Calculated properties

According to hybrid DFT (HSE06), LiBaScAs2 (I-4m2, No. 119) has a CBM effective mass of 0.38 m_0.
According to rVV10, Sr2Mg3O5 (Immm, No. 71) has an average volume per atom of 13.3 Å³/atom.
At the rVV10 level, ordered InSbS1.5Se1.5 (R3m, No. 160) (+2% (0001) biaxial strain) shows a strain energy of 5.963 meV/atom and a mean in-plane stress (negative in compression) of 1.813 GPa.
According to PET-OMat-S (machine-learned potential), CaAuB (P-6m2, No. 187) (remark: without LO-TO splitting) has a maximum zone-center phonon frequency (no LO-TO splitting) of 366 1/cm.
At the DFT-LDA level, Sc4SnC2Sb (P-6m2, No. 187) shows an average volume per atom of 17.1 Å³/atom.
According to DFT (PBEsol), LaAu2ZnAl2 (P-3m1, No. 164) (remark: without LO-TO splitting) has a maximum zone-center phonon frequency (no LO-TO splitting) of 295 1/cm.
At the MACE-MPA-0 (machine-learned potential) level, LaCeIr2Ga6 (Amm2, No. 38) (-1% (001) biaxial strain) (remark: without LO-TO splitting) shows a maximum zone-center phonon frequency (no LO-TO splitting) of 239 1/cm.
At the PET-MAD-S 1.6+D3(BJ) (machine-learned potential) level, H6O2ICl (R3m, No. 160) (-2% (0001) biaxial strain) (remark: without LO-TO splitting) shows a maximum zone-center phonon frequency (no LO-TO splitting) of 3011 1/cm.
At the DFT (r2SCAN) level, RbIn2ClBr2 (I4/mmm, No. 139) (remark: without LO-TO splitting) shows a maximum zone-center phonon frequency (no LO-TO splitting) of 119 1/cm.
According to DFT (PBEsol), FeRh2Pb (I4/mmm, No. 139) has a magnetization M of 0.96 μB/atom.
At the DFT (r2SCAN) level, CuTaO3 (R-3c, No. 167) (remark: without LO-TO splitting) shows a maximum zone-center phonon frequency (no LO-TO splitting) of 848 1/cm.
According to hybrid DFT (HSE06), Ni2In-type Fe2Ge has a calculated bandgap of 0.00 eV.
At the rVV10 level, ordered GeS0.5Se0.5Te (Pm, No. 6) shows a formation energy per atom of -0.10 eV/atom.
According to MACE-MPA-0 (machine-learned potential), Hf2Au3Li (P4mm, No. 99) has a C11 of 121.9 GPa, a C12 of 123.0 GPa, a C13 of 102.8 GPa, a C33 of 203.7 GPa and a C44 of 38.11 GPa.
At the AM05 level, CdSnGe2As4 (I-4, No. 82) shows a formation energy per atom of 0.07 eV/atom.
According to DFT (PBEsol), Ca2V2O7 (C2/m) (remark: without LO-TO splitting) has a maximum zone-center phonon frequency (no LO-TO splitting) of 921 1/cm.
At the DFT (r2SCAN) level, CdHgZnS3 (Pmm2, No. 25) shows a CBM effective mass of 0.12 m_0.
According to DFT (PBEsol), WPd2 (Immm) has a mean density of states in a window of roughly ±0.2 eV centred on EF of 0.569 states/eV per atom, a Fermi-surface average of vF of 4.956 10⁵ m/s, a Voigt–Reuss–Hill shear modulus of 122.2 GPa, a Hill-averaged Young's modulus of 318.8 GPa, a ν_VRH of 0.304 and a vL (polycrystal) of 5.372 km/s.
According to DFT (PBEsol), Ti6Si2As (P-62m, No. 189) has a calculated bandgap of 0.00 eV.
At the hybrid DFT (HSE06) level, SnSb2Te4 (R-3m, No. 166) (+1.2% (0001) biaxial strain) shows a calculated smallest direct gap of 0.481 eV.
At the HISS level, CaAu2In (I4/mmm, No. 139) shows an average volume per atom of 21.4 Å³/atom.
At the hybrid DFT (HSE06) level, FeNi4 (Immm, No. 71) ((100) in-plane biaxial strain of +3%, no out-of-plane cell relaxation) shows a calculated bandgap of 0.00 eV.
According to DFT (r2SCAN), LiRuBi2O6 (R3, No. 146) (remark: not the ground state) has a Voigt–Reuss–Hill shear modulus of 35.43 GPa, a Hill-averaged Young's modulus of 92.01 GPa, a C11 of 162.7 GPa, a C12 of 90.38 GPa, a C13 of 32.82 GPa and a C33 of 96.40 GPa.
At the hybrid DFT (HSE06) level, TiGeO4 (C2221) shows a calculated bandgap of 5.91 eV.
According to DFT (PBEsol), CaCu5 (F-43m, No. 216) (in the LaCu5 lattice) has a ρ(300 K) of 22.0 μΩ cm.
According to DFT (PBEsol), SrCu (R-3m, No. 166) has a softest optical mode frequency at q = 0 (negative if unstable) of 71.51 1/cm.
According to PBEsol+DMFT, TaW4Mo (P-3m1) has a maximum long-time d-shell magnetic moment in the paramagnetic phase of 0.000 Bohr magnetons, a largest instantaneous d-shell magnetic moment of 1.716 Bohr magnetons and a mass enhancement factor of 1.017.
According to hybrid DFT (HSE06), Tl2SCl4IBr (I4mm, No. 107) has an average volume per atom of 30.3 Å³/atom.
At the optB86b-vdW level, HfAuIn (F-43m, No. 216) shows a harmonic average of the effective mass of holes over crystal directions of 0.731 m_0.
According to hybrid DFT (HSE06), MnPtBr6 (R-3, No. 148) (remark: not the ground state) has a largest on-site spin moment of 4.657 Bohr magnetons.
According to vdW-DF-C09, 15R-SiC (-0.8% (11-20) biaxial strain) has a calculated bandgap of 1.80 eV. Measurements on unstrained SiC (15R, R3m) find a band gap of 3.0 eV (indirect).
According to AM05, Li2ScGaS4 (I-4, No. 82) (remark: doubtful) has a harmonic average of the effective mass of holes over crystal directions of 1.637 m_0.